Calculated properties

gas-phase reaction Hf(CF3)(NMe2)3 → Hf(NMe2)3 + CF3 by a collision-limit estimate on r2SCAN-D4//PBE0-D3(BJ) (remark: not checked against measurements) → log₁₀ of the upper-bound high-pressure-limit rate coefficient in s⁻¹ at 200 °C -17.4, log₁₀ of the upper-bound high-pressure-limit rate coefficient in s⁻¹ at 300 °C -11.0, log₁₀ of the upper-bound high-pressure-limit rate coefficient in s⁻¹ at 400 °C -6.5
gas-phase reaction GeCl3 → GeCl2 + Cl by a collision-limit estimate on CCSD(T)//PBE0-D3(BJ) (remark: not checked against measurements) → log₁₀ of the upper-bound high-pressure-limit rate coefficient in s⁻¹ at 200 °C -2.8, log₁₀ of the upper-bound high-pressure-limit rate coefficient in s⁻¹ at 300 °C 0.5, log₁₀ of the upper-bound high-pressure-limit rate coefficient in s⁻¹ at 400 °C 2.8
gas-phase reaction Ga(dmamp) → Ga + dmamp, dmamp: 1-dimethylamino-2-methyl-2-propoxo by a collision-limit estimate on r2SCAN-D4//PBE0-D3(BJ) (remark: not checked against measurements) → log₁₀ of the upper-bound high-pressure-limit rate coefficient in s⁻¹ at 200 °C -26.7, log₁₀ of the upper-bound high-pressure-limit rate coefficient in s⁻¹ at 300 °C -19.0, log₁₀ of the upper-bound high-pressure-limit rate coefficient in s⁻¹ at 400 °C -13.6
gas-phase reaction Se(OH) → Se + OH by a collision-limit estimate on CCSD(T)//PBE0-D3(BJ) (remark: not checked against measurements) → log₁₀ of the upper-bound high-pressure-limit rate coefficient in s⁻¹ at 200 °C -13.6, log₁₀ of the upper-bound high-pressure-limit rate coefficient in s⁻¹ at 300 °C -8.5, log₁₀ of the upper-bound high-pressure-limit rate coefficient in s⁻¹ at 400 °C -4.9
gas-phase reaction SiHCl3 → SiHCl2 + Cl by a collision-limit estimate on CCSD(T)//PBE0-D3(BJ) (remark: not checked against measurements) → log₁₀ of the upper-bound high-pressure-limit rate coefficient in s⁻¹ at 200 °C -32.9, log₁₀ of the upper-bound high-pressure-limit rate coefficient in s⁻¹ at 300 °C -24.1, log₁₀ of the upper-bound high-pressure-limit rate coefficient in s⁻¹ at 400 °C -17.9
gas-phase reaction TeMe(OMe) → TeMe + OMe by a collision-limit estimate on PBE0-D3(BJ) (remark: not checked against measurements; spin-orbit coupling is treated only roughly) → log₁₀ of the upper-bound high-pressure-limit rate coefficient in s⁻¹ at 200 °C -3.8, log₁₀ of the upper-bound high-pressure-limit rate coefficient in s⁻¹ at 300 °C -0.1, log₁₀ of the upper-bound high-pressure-limit rate coefficient in s⁻¹ at 400 °C 2.6
gas-phase reaction Hf(SiCl3)Cl3 → HfCl3 + SiCl3 by a collision-limit estimate on ωB97M-V//PBE0-D3(BJ) (remark: not checked against measurements) → log₁₀ of the upper-bound high-pressure-limit rate coefficient in s⁻¹ at 200 °C -10.1, log₁₀ of the upper-bound high-pressure-limit rate coefficient in s⁻¹ at 300 °C -4.9, log₁₀ of the upper-bound high-pressure-limit rate coefficient in s⁻¹ at 400 °C -1.3
gas-phase reaction SnCpCl3 → SnCpCl2 + Cl by a collision-limit estimate on CCSD(T)//PBE0-D3(BJ) (remark: not checked against measurements) → log₁₀ of the upper-bound high-pressure-limit rate coefficient in s⁻¹ at 200 °C -21.0, log₁₀ of the upper-bound high-pressure-limit rate coefficient in s⁻¹ at 300 °C -14.3, log₁₀ of the upper-bound high-pressure-limit rate coefficient in s⁻¹ at 400 °C -9.5
gas-phase reaction Mg(iPrCp)2 → Mg(iPrCp) + iPrCp by a collision-limit estimate on ωB97M(2)//PBE0-D3(BJ) (remark: not checked against measurements) → log₁₀ of the upper-bound high-pressure-limit rate coefficient in s⁻¹ at 200 °C -15.2, log₁₀ of the upper-bound high-pressure-limit rate coefficient in s⁻¹ at 300 °C -8.7, log₁₀ of the upper-bound high-pressure-limit rate coefficient in s⁻¹ at 400 °C -4.2
gas-phase reaction GeCl(OiPr)3 → Ge(OiPr)3 + Cl by a collision-limit estimate on ωB97M-V//PBE0-D3(BJ) (remark: not checked against measurements) → log₁₀ of the upper-bound high-pressure-limit rate coefficient in s⁻¹ at 200 °C -27.6, log₁₀ of the upper-bound high-pressure-limit rate coefficient in s⁻¹ at 300 °C -19.7, log₁₀ of the upper-bound high-pressure-limit rate coefficient in s⁻¹ at 400 °C -14.1
gas-phase reaction Ru(PhEt)(dmbd) → Ru(dmbd) + PhEt, PhEt: ethylbenzene, dmbd: 2,3-dimethylbutadiene by a collision-limit estimate on ωB97M-V//PBE0-D3(BJ) (remark: not checked against measurements; unsure, as CCSD(T) disagrees) → log₁₀ of the upper-bound high-pressure-limit rate coefficient in s⁻¹ at 200 °C -13.0, log₁₀ of the upper-bound high-pressure-limit rate coefficient in s⁻¹ at 300 °C -7.1, log₁₀ of the upper-bound high-pressure-limit rate coefficient in s⁻¹ at 400 °C -3.0
gas-phase reaction HfCp2F2 → HfCp2F + F by a collision-limit estimate on ωB97M(2)//PBE0-D3(BJ) (remark: not checked against measurements) → log₁₀ of the upper-bound high-pressure-limit rate coefficient in s⁻¹ at 200 °C -49.0, log₁₀ of the upper-bound high-pressure-limit rate coefficient in s⁻¹ at 300 °C -37.4, log₁₀ of the upper-bound high-pressure-limit rate coefficient in s⁻¹ at 400 °C -29.3
gas-phase reaction AlH2I → AlH2 + I by a collision-limit estimate on ωB97M(2)//PBE0-D3(BJ) (remark: not checked against measurements) → log₁₀ of the upper-bound high-pressure-limit rate coefficient in s⁻¹ at 200 °C -22.9, log₁₀ of the upper-bound high-pressure-limit rate coefficient in s⁻¹ at 300 °C -16.1, log₁₀ of the upper-bound high-pressure-limit rate coefficient in s⁻¹ at 400 °C -11.4
the gas-phase reaction BHI2 → BI2 + H by a collision-limit estimate on ωB97M-V//PBE0-D3(BJ) (remark: not checked against measurements) → log₁₀ of the upper-bound high-pressure-limit rate coefficient in s⁻¹ at 200 °C -30.7, log₁₀ of the upper-bound high-pressure-limit rate coefficient in s⁻¹ at 300 °C -22.4, log₁₀ of the upper-bound high-pressure-limit rate coefficient in s⁻¹ at 400 °C -16.6
gas-phase reaction Ti(NMe2)3(StBu) → Ti(NMe2)3 + StBu by a collision-limit estimate on r2SCAN-D4//PBE0-D3(BJ) (remark: not checked against measurements) → log₁₀ of the upper-bound high-pressure-limit rate coefficient in s⁻¹ at 200 °C -17.7, log₁₀ of the upper-bound high-pressure-limit rate coefficient in s⁻¹ at 300 °C -11.1, log₁₀ of the upper-bound high-pressure-limit rate coefficient in s⁻¹ at 400 °C -6.5
gas-phase reaction Y(SMe)3 → Y(SMe)2 + SMe by a collision-limit estimate on r2SCAN-D4//PBE0-D3(BJ) (remark: not checked against measurements) → log₁₀ of the upper-bound high-pressure-limit rate coefficient in s⁻¹ at 200 °C -21.3, log₁₀ of the upper-bound high-pressure-limit rate coefficient in s⁻¹ at 300 °C -14.2, log₁₀ of the upper-bound high-pressure-limit rate coefficient in s⁻¹ at 400 °C -9.2